Calculated properties

DFT-r2SCAN gives a neutral vacant Te site in B1 Te2 Ti4 (space group #87) (28-atom cell) an average outward breathing displacement of the defect's nearest neighbours of -0.024 Å and a largest displacement of a host atom of 0.234 Å.
DFT-HSE06 predicts that the (11-20) face of lanthanum rhodium platinum phosphide La2RhPtP2 (space group #187) (4.1 Å film) (remark: doubtful: it includes the strain energy of another functional's geometry) has an E_surf of 1.35 J/m2.
DFT-HSE06 predicts that the (311) face of intermetallic TaW (space group #227) (3.9 Å film) (remark: doubtful: it includes the strain energy of another functional's geometry) has an E_surf of 3.48 J/m2.
DFT-PBEsol predicts that substitutional Ag on the Cd site in Cd1 Ge2 Mg1 P4 (space group #82) (1 in 5) has a ΔE_sub of 0.98 eV.